DFT results

According to r²SCAN, the (310) facet of Fe$_3$Co (space group P4/mmm, no. 123) has a specific surface energy of 2.78 J/m².
According to HSEsol, Al2SiTe (space group I-42d) has an average volume per atom of 25.9 Å3/atom.
At the PBE0 level, NiGa$_7$Si$_8$O$_{28}$ (space group P1, no. 1) (remark: the magnetic order is undecided) shows a site magnetic moment (max.) of 2.08 Bohr magnetons and a saturation magnetisation μ_0M_s of 0.07 T.
At the r²SCANh level, chalcopyrite copper aluminum sulfide (space group I-42d, no. 122) shows a magnetic moment of 0.00 μ_B/atom.
At the r²SCAN level, Zr$_4$AsTe$_5$ (space group R-3m, no. 166) shows a formation enthalpy of -1.05 eV per atom.
At the r²SCAN+U level, alpha-manganese(II) molybdate (space group C2/m, no. 12) (element: O) shows a formation energy of a surface O vacancy of 4.49 eV.
According to RPBE, the (110) facet of ordered In$_{0.5}$Al$_{0.5}$Bi (space group I-42d, no. 122) (remark: relaxed again to a volume 9% larger than its try's) has a H adsorption energy (RPBE) of 0.52 eV.
At the r²SCAN+D4 level, Bi$_3$AsTe$_6$ (space group Cm, no. 8) shows a shear modulus of 16 GPa and a Young's modulus of 41 GPa.
At the HSE06 level, GaRuO$_4$ (space group P2$_1$/c, no. 14) shows a calculated smallest valence-to-conduction band separation at the same k-point of 1.79 eV and a calculated fundamental gap including spin–orbit effects of 1.71 eV.
At the r²SCAN+rVV10 level, C5H4O3N2S2 (space group P-1) (remark: no self-trapped carrier was found) shows a hole self-trapping energy of 0.00 eV.
At the rev-vdW-DF2 level, BiGa8Ge3Br32 (space group C2/m) shows a formation enthalpy of -0.71 eV per atom.
At the optB86b-vdW level, Na$_2$TiP$_2$ (space group Ibam, no. 72) shows a crystallographic density D$_x$ of 2.20 g/cm3 and a formation energy with respect to competing phases of 136 meV per atom.
At the r²SCAN+rVV10 level, ScGe (space group Cmcm) shows a particle elongation (Gibbs–Wulff construction) of 1.04, a flatness of the equilibrium crystal habit of 1.069, an area fraction of the dominant facet family in the Wulff shape of 65 %, a ⟨γ⟩_Wulff of 1.29 J/m², a nanoparticle formation energy (size 5 nm) of -0.716 eV per atom and a particle sphericity from the Wulff construction of 0.89.
At the r²SCAN0 level, Sr$_{16}$SbSi$_7$O$_{32}$ (space group P1, no. 1) shows a calculated VBM–CBM gap of 3.25 eV.
At the r²SCAN level, the (107) facet of CaZnBi$_2$ (space group I4/mmm, no. 139) shows a specific surface energy of 0.45 J/m².
Measurements on Co2VSn (Fm-3m) find a saturation moment per atom of 0.302 μB (L2_1 Heusler). According to r²SCAN, Heusler Co$_2$VSn has a site magnetic moment (max.) of 1.20 Bohr magnetons, a saturation magnetisation μ_0M_s of 0.66 T, an absolute value of the spin polarization at E$_F$ of 100 % and an energy advantage of parallel spin alignment over the best alternative arrangement of 82 meV per magnetic atom.